methylated amorphous SiO2 (a model of SiOCH), with 2.8 Si-CH3 and 1.4 OH per nm², reaction O-H* + Ru(tmm)(CO)3 → O-Ru(CO)3(tmm·H)* (Ru(tmm)(CO)3 = tricarbonyl(trimethylenemethane)ruthenium) at a full inhibitor layer of butylphosphonic acid (bound by BuPO3H2 + OH* → PC4H10O3* + H2O; 0.7 per nm²), 1.45 nm² cell, gas at 10 Pa; transition-state theory on ωB97M-V//r²SCAN+rVV10 (remark: not checked against measurements; one patch of a glass that a learned potential made; the slab may have a lower form; with estimated vibrations); Arrhenius activation energy referenced to the adsorbed state at 250 °C 1.71 eV; log10[k(250 °C)/s⁻¹] for the adsorbed precursor state reacting -3.4; log10 kr (reverse reaction, kr in s⁻¹) at 250 °C 1.1; log10 of forward reaction events per site per second at 250 °C, disregarding the reverse reaction -11.6
a-Ta2O5 with a surface OH coverage of 4.7 per nm², reaction [C4H9O3P]H* + MoCl5 → [C4H9O3P]MoCl4* + HCl at a full inhibitor layer of butylphosphonic acid (bound by BuPO3H2 + OH* → PC4H10O3* + H2O; 4.7 per nm²), 1.27 nm² cell, gas at 10 Pa; transition-state theory on r²SCAN+rVV10 (remark: not checked against measurements; an unconfirmed saddle; one patch of a glass that a learned potential made; the slab has a lower form; with estimated vibrations); Arrhenius activation energy referenced to the adsorbed state at 400 °C 2.37 eV; log10 of the attempt frequency for reaction from the adsorbed state in s⁻¹ at 400 °C 12.8; log10[k(400 °C)/s⁻¹] for the adsorbed precursor state reacting -4.9; log10 of the reaction probability at 400 °C -17.9
a-HfO2 with a surface OH coverage of 6.7 per nm², reaction O-H* + Hf(OtBu)4 → O-Hf(OtBu)3* + tBuOH (Hf(OtBu)4 = tetrakis(tert-butoxo)hafnium) at a full inhibitor layer of bis(dimethylamino)dimethylsilane (bound by SiMe2(NMe2)2 + H* → SiC4H12N* + C2H7N; 1.7 per nm²), less one molecule per cell,, 1.19 nm² cell, gas at 10 Pa; transition-state theory on optB88-vdW//r²SCAN+rVV10 (remark: not checked against measurements; crowded by its periodic images; one patch of a glass that a learned potential made; with estimated vibrations); Arrhenius activation energy referenced to the adsorbed state at 250 °C 0.42 eV; log10[k(250 °C)/s⁻¹] for the adsorbed precursor state reacting 5.4
clean (110) facet of W, reaction MoCl5 → MoCl4* + Cl* at a full inhibitor layer of 1,3-diisopropylimidazol-2-ylidene (bound by IiPr → C9H15N2* + ½ H2; 1.3 per nm²), 1.48 nm² cell, gas at 10 Pa; transition-state theory on r²SCAN+rVV10 (remark: not checked against measurements; an unconfirmed saddle; the inhibitors move aside, over an unknown barrier; with estimated vibrations); Arrhenius activation energy referenced to the adsorbed state at 400 °C 0.16 eV; log10 of the attempt frequency for reaction from the adsorbed state in s⁻¹ at 400 °C 13.2; log10[k(400 °C)/s⁻¹] for the adsorbed precursor state reacting 12.0; log10 of the reaction probability at 400 °C 0.0
β-Si3N4(0001) with 6.0 OH and 6.0 NH per nm², reaction C3H9Si* + H2 → C3H10Si + H* at a full inhibitor layer of (dimethylamino)trimethylsilane (bound by SiMe3(NMe2) + H* → SiC3H9* + C2H7N; 2.0 per nm²), 1.50 nm² cell, gas at 10 Pa; transition-state theory on optB88-vdW//r²SCAN+rVV10 (remark: r2SCAN+rVV10 missed its lab check on layers' densities and losses; the slab has a lower form); Arrhenius activation energy referenced to the adsorbed state at 250 °C 2.63 eV; log10[k(250 °C)/s⁻¹] for the adsorbed precursor state reacting -15.8; log10 kr (reverse reaction, kr in s⁻¹) at 250 °C -2.1; EA (Arrhenius) for volatile product desorption at 250 °C 0.47 eV; log10[k_des(product) (s⁻¹)] at 250 °C 11.2; log10 of the reaction probability at 250 °C -27.9
TiN(100) (clean surface), reaction MoO2Cl2 → MoO2Cl2* (between the inhibitors) at a full inhibitor layer of aniline (bound by aniline → C6H6N* + ½ H2; 4.5 per nm²), 1.78 nm² cell, gas at 10 Pa; transition-state theory on rev-vdW-DF2//r²SCAN+rVV10 (remark: not checked against measurements; from a constrained structure, not a true saddle; its electronic state is in doubt; the top may be a constrained point on the way into the layer; with estimated vibrations); Arrhenius activation energy referenced to the adsorbed state at 400 °C 1.36 eV; log10[k(400 °C)/s⁻¹] for the adsorbed precursor state reacting 2.0
amorphous MoO3 with 4.1 OH/nm² (model of the native oxide on Mo), reaction Ru(tmm)(CO)3 → Ru(tmm)(CO)2* + CO (Ru(tmm)(CO)3 = tricarbonyl(trimethylenemethane)ruthenium) at a full inhibitor layer of (dimethylamino)trimethylsilane (bound by SiMe3(NMe2) + H* → SiC3H9* + C2H7N; 2.7 per nm²), 1.46 nm² cell, gas at 10 Pa; transition-state theory on optB88-vdW//r²SCAN+rVV10 (remark: not checked against measurements; one patch of a glass that a learned potential made; with estimated vibrations); Arrhenius activation energy referenced to the adsorbed state at 250 °C 1.93 eV; log10[k(250 °C)/s⁻¹] for the adsorbed precursor state reacting -5.1; log10 kr (reverse reaction, kr in s⁻¹) at 250 °C 10.5; EA (Arrhenius) for volatile product desorption at 250 °C 0.25 eV; log10[k_des(product) (s⁻¹)] at 250 °C 11.5; log10 of the reaction probability at 250 °C -17.2
clean (111) facet of Cu, reaction SiMe3(NEt2) → C7H18NSi* + H* (by C-H scission; SiMe3(NEt2) = (diethylamino)trimethylsilane), 0.88 nm² cell, gas at 10 Pa; transition-state theory on r²SCAN+rVV10 (remark: this method missed its lab check on sticking probabilities); Arrhenius activation energy referenced to the adsorbed state at 250 °C 0.54 eV; log10 of the attempt frequency for reaction from the adsorbed state in s⁻¹ at 250 °C 12.7; log10[k(250 °C)/s⁻¹] for the adsorbed precursor state reacting 7.5; log10 kr (reverse reaction, kr in s⁻¹) at 250 °C 12.4; log10 of the reaction probability at 250 °C -2.0
clean (110) facet of Mo, reaction SiH2(NEt2)2 → C8H21N2Si* + H* (by C-H scission; SiH2(NEt2)2 = bis(diethylamino)silane) at a full inhibitor layer of butanethiol (bound by BuSH → C4H9S* + ½ H2; 5.9 per nm²), less one molecule per cell,, 1.54 nm² cell, gas at 10 Pa; transition-state theory on optB88-vdW//r²SCAN+rVV10 (remark: not checked against measurements; an unconfirmed saddle; with estimated vibrations); Arrhenius activation energy referenced to the adsorbed state at 250 °C 1.55 eV; log10[k(250 °C)/s⁻¹] for the adsorbed precursor state reacting -3.3; log10 kr (reverse reaction, kr in s⁻¹) at 250 °C 4.0; log10 of the reaction probability at 250 °C -15.8
clean (0001) facet of Ru, reaction HfCp(OMe)3 → C8H13HfO3* + H* (by C-H scission; HfCp(OMe)3 = (cyclopentadienyl)trimethoxohafnium) at a full inhibitor layer of acetylacetone (enol) (bound by Hacac → C5H7O2* + ½ H2; 2.5 per nm²), less one molecule per cell,, 1.57 nm² cell, gas at 10 Pa; transition-state theory on optB88-vdW//r²SCAN+rVV10 (remark: not checked against measurements; an unconfirmed saddle; other bonds change too; with estimated vibrations); Arrhenius activation energy referenced to the adsorbed state at 250 °C 0.79 eV; log10[k(250 °C)/s⁻¹] for the adsorbed precursor state reacting 5.5; log10 kr (reverse reaction, kr in s⁻¹) at 250 °C 10.2; log10 of the reaction probability at 250 °C -6.0
a-TiO2 with a surface OH coverage of 4.1 per nm², reaction O-H* + Hf(NMe2)4 → O-Hf(NMe2)3* + HNMe2 (Hf(NMe2)4 = tetrakis(dimethylamido)hafnium) at a full inhibitor layer of aniline (bound by aniline + OH* → C6H6N* + H2O; 2.7 per nm²), 1.46 nm² cell, gas at 10 Pa; transition-state theory on rev-vdW-DF2//r²SCAN+rVV10 (remark: not checked against measurements; one patch of a glass that a learned potential made; with estimated vibrations); Arrhenius activation energy referenced to the adsorbed state at 250 °C 1.02 eV; log10[k(250 °C)/s⁻¹] for the adsorbed precursor state reacting 3.3; log10 of the reaction probability at 250 °C -2.8
hydroxylated monoclinic ZrO2(-111), with 4.5 bridging OH per nm², reaction [C4H8O]H* + HfCl4 → [C4H8O]HfCl3* + HCl at a full inhibitor layer of butanal (bound by butanal + H* → C4H9O*; 3.0 per nm²), 1.33 nm² cell, gas at 10 Pa; transition-state theory on HSE06-D3(BJ)//r²SCAN+rVV10 (remark: not checked against measurements; an unconfirmed saddle; with estimated vibrations); Arrhenius activation energy referenced to the adsorbed state at 250 °C 0.31 eV; log10[k(250 °C)/s⁻¹] for the adsorbed precursor state reacting 10.1; log10 of the reaction probability at 250 °C 0.0